Calculated properties

Calculations on cubic Zr3TiO (Pm-3m) with SevenNet-l3i5 (machine-learned potential) yield an enthalpy of formation of -0.88 eV/atom.

Calculations on trigonal NiIn2SnBi (P3m1) with PBEsol yield an enthalpy of formation of 0.01 eV/atom.

Calculations on tetragonal CaZn3Ga (I4mm) with PET-OMat-S (machine-learned potential) yield an enthalpy of formation of -0.29 eV/atom.

With SCAN+rVV10, we obtain for monoclinic TiPt2Se5Te (Cm) an enthalpy of formation of -0.67 eV/atom.

With TM, we obtain for rhombohedral ordered MoGe0.5Sn0.5 (R-3m) (remark: doubtful: it includes the strain energy of another functional's geometry) an enthalpy of formation of 0.81 eV/atom.

With HSE06, we obtain for orthorhombic RbVTe3 (C222_1) an enthalpy of formation of -0.60 eV/atom.

Calculations on monoclinic In2SnBr2I2 (C2/m) with LDA (remark: doubtful: it includes the strain energy of another functional's geometry) yield an enthalpy of formation of -0.79 eV/atom.

With PBEsol, we obtain for triclinic KSnSe2S (P-1) an enthalpy of formation of -0.64 eV/atom.

With HSE06, we obtain for cubic Ba3CaAu (Pm-3m) (remark: doubtful: it includes the strain energy of another functional's geometry) an enthalpy of formation of -0.28 eV/atom.

With HSE06, we obtain for tetragonal Pb2Zn2BiSbF2 (P4mm) an enthalpy of formation of -0.84 eV/atom.

Calculations on trigonal Cd2SnS3 (P-3m1) with LDA yield an enthalpy of formation of -0.59 eV/atom.

Calculations on tetragonal IrNi4Zn5 (P4/mmm) with PBEsol yield an enthalpy of formation of -0.24 eV/atom.